Within r2SCAN meta-GGA, Ir6Y2B (space group Fm-3m) is found to have a unscreened plasma energy of free electrons of 5.60 eV, a lowest plasmon of 13.77 eV, a sunlight absorbed by an opaque piece of 41 %, a daylight through a 10 nm film of 27 % and a mean interband ε2 from 800 to 2500 nm of 34.
Within r2SCAN+rVV10, CoSeI (space group Pmmn) is found to have a magnetisation of 0.014 T and a spin polarisation at Fermi level of 30 %.
PdLiF6 (space group R-3) was studied in r2SCAN meta-GGA, where its calculated band gap equals 0.00 eV.
Within r2SCAN+U+rVV10, C2H14F4N2O2V (space group P-1) is found to have a magnetisation of 0.060 T.
Within r2SCAN meta-GGA, Rh3TbB2 (space group P6/mmm) is found to have an elastic constant (C11) of 404 GPa, an elastic constant (C12) of 116 GPa, an elastic constant (C13) of 171 GPa, an elastic constant (C33) of 317 GPa and an elastic constant (C44) of 108 GPa.
Ba3Bi2(PO4)4 (space group C2/c) was studied in HSE06 hybrid DFT, where its calculated band gap equals 5.54 eV.
Pd2ThGd (space group Amm2) was studied in r2SCAN meta-GGA, where its unscreened plasma energy of free electrons equals 4.24 eV, its least unscreened plasma energy over polarisations equals 3.97 eV, its lowest plasmon equals 12.34 eV, its plasmonic quality −ε1/ε2 at 633 nm equals 0.03, its sunlight absorbed by an opaque piece equals 43 % and its daylight through a 10 nm film equals 30 %.
Zn6AgCu (space group P4/mmm) was studied in r2SCAN meta-GGA, where its field gradient Vzz (Cu) equals 0.28 ×10²¹ V/m², its field gradient's asymmetry (Cu) equals 0.00, its quadrupole coupling size (Cu) equals 1.48 MHz, its highest NQR line (Cu) equals 0.738 MHz, its field gradient Vzz (Ag) equals 0.50 ×10²¹ V/m² and its field gradient's asymmetry (Ag) equals 0.00.